DFT results

Formula	Space group	Functional	Remark	Energy relative to the composition-weighted average of Hf₃ZrSe₄Te₄ and Hf₃ZrS₄Te₄ in their Cm forms [meV per atom]
ordered Hf₀.₇₅Zr₀.₂₅Se₀.₅S₀.₅Te	Cm	GGA-PBE	doubtful: it includes the strain energy of another functional's geometry	0.147